Simulation summary

[PBE+D3(BJ)] S3 Se1 Sn2 (P3m1, No. 156), neutral S self-interstitial (Sᵢ), 36-atom cell: max. displacement of host atoms = 1.123 Å
[DFT-PBEsol] BeNi (P4/mmm), neutral H interstitial, under -0.8% of biaxial strain in the (001) plane, 32-atom cell: max. displacement of host atoms = 0.205 Å
[DFT-PBEsol] Mo2 W3 (I4/mmm, No. 139), neutral H interstitial defect (Hᵢ), 25-atom cell: max. displacement of host atoms = 0.069 Å
[PBE+D3(BJ)] W2S3Se (P3m1), neutral Cu interstitial, under +1% of biaxial strain in the (0001) plane, 24-atom cell: max. displacement of host atoms = 0.229 Å
[DFT-PBE] Ge1 Si1 Sn2 (P3m1, No. 156), neutral H interstitial defect (Hᵢ), under -0.75% of biaxial strain in the (0001) plane, 36-atom cell: max. displacement of host atoms = 0.581 Å
[DFT-PBEsol] rutile NiF2 (P42/mnm), neutral H interstitial, 24-atom cell: max. displacement of host atoms = 0.510 Å
[DFT-r2SCAN] Ta2Nb4AsP5 (Cm), neutral As interstitial, 36-atom cell: max. displacement of host atoms = 1.874 Å
[DFT-PBEsol] ilmenite LiNbO₃, neutral Nb self-interstitial (Nbᵢ), 40-atom cell (remark: doubtful: the result may have an error that comes from the set-up or the analysis): max. displacement of host atoms = 1.969 Å